First-principles data

When KNaLaTaO₅ (P4/nmm, No. 129) is calculated with r2SCAN meta-GGA, the average electron effective mass is 1.00 m_0.